rev-vdW-DF2//r²SCAN+rVV10 predicts that the reaction La-O-H* + Zr(NMe2)4 → La-O-Zr(NMe2)3* + HNMe2 (next cycle's ligand exchange; following O-H* + LaCp3 → O-La(C5H5)2* + CpH and then O-La(C5H5)2* + H2O → O-La(C5H5)(OH)* + CpH and then O-La(C5H5)(OH)* + H2O → O-La(OH)2* + CpH; the grafted La is bonded to two O and two OH of the surface) on α-cristobalite SiO<sub>2</sub>(101) with a single-silanol density of 4.9 nm⁻² (1.63 nm² cell) (remark: r2SCAN+rVV10 missed its lab check on barriers; a barrierless path may exist; a lower path may exist; the starting surface has a lower form) has a transition-state energy (relative to the separated reactants) of -1.59 eV, a reverse barrier (from the adsorbed products) of 1.18 eV and an overall barrier (largest rise from any state to a later one, desorption included) of 1.03 eV.